## low-quartz SiO2(0001) with 2.8 HF per nm² in addition to 9.7 geminal silanols per nm², one impact of a neutral 25 eV Ar atom, incidence along the normal, b = 1.57 Å to H at height 1.6 Å above the top and b = 1.78 Å to O at height 1.6 Å above the top, aimed 0.1 Å from the highest Si atom, slab at 0 K
r2SCAN molecular dynamics results
remark: not checked against measurements; the total energy wasn't well conserved; one trajectory, not a mean
kinetic energy of the reflected Ar: 0.77 eV
share of its energy that the reflected Ar keeps: 3.1 %
kinetic energy of the H2O (loose before the impact) ejected from the front (the lower of its 2 distinct values): 0.11 eV
kinetic energy of the H2O (loose before the impact) ejected from the front (the higher of its 2 distinct values): 0.48 eV
rotational and vibrational kinetic energy of the H2O (loose before the impact) ejected from the front (as it comes clear, the lower of its 2 distinct values): 0.06 eV
rotational and vibrational kinetic energy of the H2O (loose before the impact) ejected from the front (as it comes clear, the higher of its 2 distinct values): 0.11 eV

## luzonite Ga0.75Al0.25As (space group No. 215), Li-for-Al substitution (Li_Al), atomically ordered alloy
DD-RSH-CAM results
remark: not converged with the cell's size
emission width at 300 K (electron capture at charge -1): 0.26 eV

## gas-phase protolysis Ni(CH2CHCH2)Cp + CH3SH → Ni(CH2CHCH2)(CH3S) + CpH
r2SCAN-D4//ωB97X-D3(BJ) results
remark: the same calculation in ωB97M-V missed its lab check on transition metals' reaction enthalpies
reaction enthalpy at 298 K: 84.0 kJ/mol

## clean Ag(111), ordered monolayer of the amine C10H6F17N (R-NH2 → RNH2*, R = 1H,1H,2H,2H-perfluorodecyl), molecules packed at 2.78 per nm², 1 to a cell
rev-vdW-DF2 results
remark: this kind of calculation missed its lab check; such tilts were far too large
tilt of the tails from the surface normal: 50 degrees

## hexagonal MoP (space group No. 187), freestanding 1.11 nm (0001) film, ordered array of 5.5 chlorine adatoms per nm² on the upper face of 7 atomic layers ending in molybdenum on both sides
r2SCAN meta-GGA results
relaxed interlayer spacing (layers 1 and 2 from the top): 1.435 Å
relaxed interlayer spacing (layers 2 and 3 from the top): 1.662 Å
relaxed interlayer spacing (layers 3 and 4 from the top): 1.601 Å

## Si(100)-p(2×2) (clean, buckled dimers), band of the antisymmetric Hf-Cl stretch of Cl bonded to Hf (mixed with the motion of the slab's own bonds; one mode per cell) at the reacting site after the step HfCl3* → HfCl2* + Cl* (earlier: HfCl4 dissociates at its bond to Cl), computational cell 1.2 nm² in area
DFT (PBEsol) results
remark: the product may have lower forms
mean length of the stretching bonds: 2.289 Å

## CH3CH2CH3 adsorbed on Al-terminated NiAl(100)
rev-vdW-DF2 results
C-C bond length within the adsorbate: 1.52 Å

## 4H-SiC (space group P63mc), Ru on Si's site, on the hexagonal site of Si, net spin 0 μB at charge 0 and 1 μB at charge -1
HISS results
mass-weighted displacement ΔQ between the charge states (0/-1): 0.61 amu^½ Å
largest displacement of an atom between the charge states (0/-1): 0.09 Å

## amorphous In-Ga-Zn-O (In:Ga:Zn = 1:1:4), Zn atom (bonded to 4 O; 3.38 Å from the defect) at an O vacancy holding one H (charge -1; as H on metal; the missing O was bonded to 1 Ga and 2 Zn; nearest metals Zn at 1.4 Å, Ga at 1.8 Å, Zn at 2.0 Å, Zn at 3.4 Å and In at 3.6 Å)
r2SCAN meta-GGA results
remark: not checked against measurements; a learned potential made the glass; it may ionize in a larger cell; metals trap two of the electrons, and in HSE06 such forms are almost never as stable as charge +1; without the cell's charged background, about 0.2 eV higher per unit of positive charge; with the core hole its sign may differ
initial-state Zn 1s binding-energy shift (relative to its element's mean in the defect-free film): -0.12 eV
initial-state Zn 1s binding-energy shift (relative to the same atom without the defect): 0.03 eV

## protonolysis reaction YCl3(g) + H2O2(g) → Y(OOH)Cl2(g) + HCl(g)
ωB97X-D3(BJ) results
reaction entropy at 298 K and 1 bar: -8.2 J/(mol K)
zero-point contribution to the reaction enthalpy: -9.8 kJ/mol

## m-ZrO2, Pt-for-Zr substitution (Pt_Zr), charge -1, spin 1/2, about C1 symmetry, nucleus: Pt with 6 O at 1.98 to 2.29 Å, part of the defect and with the most spin
PBEsol on HSE06 geometries results
remark: transition-metal guests' couplings missed their lab check; this charge is never the stable one; much of the isotropic part may be the PAW potential's error; the orbital term is left out, and may be large
isotropic ¹⁹⁵Pt hyperfine coupling a: 553 MHz

## alpha-Al2O3 (space group R-3c), La on Al's site next to interstitial O, charge +2, spin 1, about C1 symmetry, nucleus: O with 3 Al at 1.88 to 2.01 Å and 1 O at 2.10 Å, with the most spin
PBEsol on HSE06 geometries results
isotropic ¹⁷O hyperfine coupling a: -17.2 MHz
axial ¹⁷O hyperfine coupling b (A∥ = a + 2b): -34.9 MHz
quadrupole coupling eQVzz/h of ¹⁷O: -6.36 MHz
net spin on the atom (in its Voronoi cell): 0.435 electrons

## HCl-induced Ge–O bond scission in GeF3-OSi(OH)3 (a cluster representing germanium silicate) in water, associative mechanism, 3 additional explicit waters, preformed etchant complex at 1 mol/L
LC-ωPBE-D3(BJ)/SMD//B3LYP-D4 results
remark: this method missed its lab check
Gibbs energy barrier at 25 °C (largest rise from the reactants or any minimum reached first): 28.3 kJ/mol
log10 of the Eyring rate per bond in s⁻¹ (25 °C, 1 mol/L of preassociated etchant): 7.8

## amorphous InGaZnO4 with a low mass density of 4.75 g cm⁻³, H atom (neighbours Ga at 1.60 Å (which has 3 O), In at 2.33 Å (4 O); nearest O at 2.74 and 2.78 Å) at an O vacancy holding one H (charge 0; as H on metal; the missing O was bonded to 2 In and 1 Ga; nearest metals Ga at 1.8 Å, In at 2.3 Å, Zn at 2.9 Å, In at 3.0 Å and Ga at 3.1 Å)
HSE06 on r2SCAN geometries results
remark: not checked against measurements; a learned potential made the glass; this form is never the stable one in HSE06
isotropic ¹H hyperfine coupling: 6.1 MHz
principal ¹H hyperfine value (smallest in size): 4.0 MHz
principal ¹H hyperfine value (middle in size): 4.4 MHz
principal ¹H hyperfine value (largest in size): 10.0 MHz

## ClF3 adsorption on GaN(0001) covered by OH on 0.75 and H2O on 0.25 of the top Ga atoms, associative (non-dissociative) adsorption at 0.95 nm⁻²
rev-vdW-DF2//r2SCAN+rVV10 results
remark: not checked against measurements; the slab has an unscreened polarization field; the surface is metastable, as it has a lower form; at best metastable, as a reacted form is lower in r2SCAN+rVV10
adsorption energy (negative if bound): -0.94 eV

## amorphous In-Ga-Zn-O (In:Ga:Zn = 4:1:1), O atom (bonded to 3 In; 3.95 Å from the defect) at an O vacancy with one H 4.0 Å away (charge -1; as H on metal; the missing O was bonded to 4 In; the metals nearest to the vacant site are In at 1.7 Å, In at 1.9 Å, In at 2.0 Å, Zn at 3.7 Å and Ga at 3.8 Å)
LAK on r2SCAN geometries results
remark: such values missed their lab check; a learned potential made the glass; metals trap two of the electrons, and in HSE06 such forms are almost never as stable as charge +1
quadrupole coupling C_Q of ¹⁷O: 4.13 MHz

## the reaction N2* → 2 N* on Rh(211) precovered with 9.4 NH per nm², 1.07 nm² cell
RPBE//rev-vdW-DF2 results
remark: the barrier may be too high, as the path starts above the reactants' lowest state; the layer rearranges into a higher form than its reference, and a lower one may exist; the reactant is unbound in this method, so this means little
activation barrier from the adsorbed reactant: 3.35 eV

## InAs (space group F-43m), in compression along [110], other stresses relaxed
r2SCAN meta-GGA results
remark: not checked against measurements; approximate; only a few wavevectors were tested
true stress at the first instability (an elastic one): 12.6 GPa
engineering compressive strain at the first instability: 12.8 %

## interstitial H in amorphous In2O3 (in cells of 150 atoms), independent structural model 3 with 150 atoms
HSE06 (relaxed in HSE06) + transition-state theory with r2SCAN prefactors results
remark: a learned potential made the glass; the activation energy is too high, to judge by measurements on In-Ga-Zn oxides
log10 of the defect's diffusivity in cm²/s (charge +1, at 100 °C): -17.5
log10 of the defect's diffusivity in cm²/s (charge +1, at 200 °C): -14.2
log10 of the defect's diffusivity in cm²/s (charge +1, at 300 °C): -12.2
log10 of the defect's diffusivity in cm²/s (charge +1, at 400 °C): -10.7

## cubic AlRu (space group No. 221), Br at a vacancy trap on the Al sublattice, Br coordinated by 8 Ru and 6 Al
r2SCAN meta-GGA results
remark: rough, from a coarse k-mesh
relaxation volume: 3.1 Å³

## clean Co(0001), surface Co atom (bonded to 9 Co, and to W of the adsorbate; 0.1 Å below the adsorbate-free surface's top heavy atom) beside reacted WOCl4 (split into Cl3OW (on Co) and Cl (on Co)), coverage 1.19 × 10¹⁴ cm⁻²
r2SCAN ΔSCF on r2SCAN+rVV10 geometries results
remark: its lab check passed, but had no case like this; its calibration, in a metal, may not carry over; other products may be lower; about the mean of a spin-split line
core-level Co 2p3/2 binding energy (from the Fermi level, calibrated to one measured line): 778.61 eV

## am-HfO2 with a surface F concentration of 6.7 at./nm², C atom (bonded to 2 H, C and Al, and to Hf of the surface) of intact adsorbed AlEt3, coverage 0.84 × 10¹⁴ cm⁻²
PBEsol ΔSCF on r2SCAN+rVV10 geometries results
remark: its lab check passed, but had no case like this; one small patch, and a learned potential made the glass; the surface is metastable, as it has a lower form
core-level C 1s binding energy (from the vacuum level of the adsorbate-free surface, calibrated to one measured line): 289.26 eV

## near-interface trivalent silicon (two Si back bonds, one O back bond), HfSiO4 on Si(001), 0.7 Å into the Si from interface 1, the upper (001) face of Si against HfSiO4, total charge -1, reaction: Si-H + H in a bond of the channel → bare Si + H2
r2SCAN meta-GGA results
remark: one path at one site in one model; the bonds that change differ from those named; the H2 is bound to the site; the same calculation in HSE06 missed its lab check
reverse barrier: 0.14 eV

## amorphous In-Ga-Zn-O (In:Ga:Zn = 10:1:1), O atom (bonded to 2 In and 1 Ga; 2.69 Å from the defect) at an O vacancy holding two H (charge 0; as two H on metals; the missing O was bonded to 3 In and 1 Ga; nearest metals Ga at 1.8 Å, In at 2.3 Å, In at 2.4 Å, In at 2.5 Å and In at 3.6 Å)
r2SCAN meta-GGA results
remark: such values missed their lab check; a learned potential made the glass; includes a lasting rearrangement of the glass
quadrupole coupling C_Q of ¹⁷O: 3.65 MHz
field-gradient asymmetry η: 0.37

## fourth intermediate in the aqueous cleavage of the Si-N bond of Si(NH2)2(OH)-N(SiH3)2 (a cluster model of silicon nitride) by H3PO4 with H3O⁺, 3 further explicit waters, etchant at 1 mol/L, its parts already together, associative path; at this point: adduct
B3LYP-D4/C-PCM results
Si-N distance (bond to the leaving group): 2.000 Å

## cubic AlSb (space group No. 216), PKA on the Al sublattice, single 13.1 eV recoil event, 4 Sb nearest neighbours, 144-atom supercell at 0 K, initial velocity ~3° from [111] and 3° from the vector to one of those neighbours, aimed to miss the Sb atom 2.7 Å ahead by 0.1 Å
r2SCAN molecular dynamics results
potential energy over the perfect crystal's (at 3.5 fs): 0.64 eV
potential energy over the perfect crystal's (at 4.69 fs): 1.28 eV
potential energy over the perfect crystal's (at 7.2 fs): 3.57 eV
potential energy over the perfect crystal's (at 11.94 fs): 10.10 eV
potential energy over the perfect crystal's (at 15.8 fs): 10.28 eV
potential energy over the perfect crystal's (at 24.23 fs): 1.27 eV

## Al-site Mo at the [1-10] symmetric tilt Σ3 (112) grain boundary in CsCl-type IrAl, 0.88 nm² per solute atom
RPBE results
remark: not checked against measurements
Rice-Wang change in the work of separation per solute atom (negative if embrittling) (solute at its most stable site on either fracture surface): -0.88 eV

## bare TiN(100) surface, Cl atom (bonded to Ti of the surface) of reacted SiH3Cl (split into SiH3 (on N and Ti) and Cl (on Ti)), coverage 0.86 × 10¹⁴ cm⁻²
r2SCAN ΔSCF on r2SCAN+rVV10 geometries results
remark: not checked against measurements; other products may be lower
core-level Cl 2p3/2 binding-energy shift (relative to Cl bonded to Si in gaseous SiH3Cl, after adding the adsorbate-free surface's work function): -4.80 eV
initial-state part of the Cl 2p3/2 shift (relative to Cl bonded to Si in gaseous SiH3Cl, after adding the adsorbate-free surface's work function): -2.10 eV
final-state (screening) part of the Cl 2p3/2 shift (relative to Cl bonded to Si in gaseous SiH3Cl, after adding the adsorbate-free surface's work function): -2.70 eV

## amorphous Ga-Zn oxide (Ga:Zn = 5:1), Zn atom (bonded to 5 O; to 4 O without the defect; 2.47 Å from the defect) at interstitial H (charge -1; as a hydroxyl; nearest metals Zn at 2.5 Å, Ga at 2.5 Å, Zn at 2.6 Å, Ga at 2.8 Å and Ga at 3.0 Å)
HSE06 on r2SCAN geometries results
remark: such values missed their lab check; a learned potential made the glass; metals trap two of the electrons
quadrupole coupling C_Q of ⁶⁷Zn: 20.2 MHz

## vacant O site near the interface of SiO2 on both polar faces of GaN, 6.1 Å into the amorphous SiO2 from interface 1, the Ga face, (0001), of GaN against SiO2, total charge 0, reaction: Si-Si + a free H atom → Si• + H-Si, or a bridge of H
RPBE results
remark: one path at one site in one model; the start was held apart, and is no minimum; a doubtful saddle; no saddle lies above both ends; not checked against measurements
forward barrier: 0.00 eV

## bare (110) surface of GaAs, etch step *GaCl + HCl(g) → *GaCl-Cl + H (on 1 As), where Cl is shared with Ga (HCl splitting its H-Cl bond; once the site has reacted with 1 HCl), simulation box with 1.35 nm² in-plane area
r2SCAN+rVV10 results
zero-point correction to the adsorption energy before reaction: 0.02 eV
zero-point correction to the reaction energy (from the separated reactants to the product): 0.06 eV

## indium gallium oxide (amorphous, 1 In per 2 Ga), O atom (neighbours Ga at 1.90 Å (which has 4 O), In at 2.08 Å (7 O), In at 2.25 Å (6 O), In at 2.28 Å (6 O)), non-defective cell, melt-quench realization 7, spectrum broadened by 1 eV, photon energies calibrated using the experimental ZnO peak
LAK with a full core hole on r2SCAN geometries results
remark: such values missed their lab check; a learned potential made the glass
onset of the O K-edge absorption (where the cross-section reaches 0.25 Mb): 532.63 eV
centroid of the O K-edge absorption (over 528 to 548 eV): 538.27 eV
peak energy of the O K-edge absorption (1st of 2 peaks): 534.2 eV
peak energy of the O K-edge absorption (2nd of 2 peaks): 537.2 eV